Calculated properties

Pd$_{9}$ZnBi$_{2}$ [P4/mmm, #123]; DFT-r2SCAN; nearest neighbours (Pd–Pd): 2.73 Å; nearest neighbours (Pd–Zn): 2.73 Å; nearest neighbours (Pd–Bi): 2.83 Å